{"formula": "NiCu4", "sg": "R-3m", "xc": "r2SCAN", "unscreened Drude plasma energy [eV]": 7.29, "minimum unscreened ħω_p over polarizations [eV]": 6.87, "lowest plasmon frequency [eV]": 10.56, "plasmonic figure of merit −ε′/ε″ at 633 nm": 0.84, "percentage of solar radiation absorbed by an opaque slab [%]": 26, "luminous transmittance of a 10 nm thick film [%]": 30}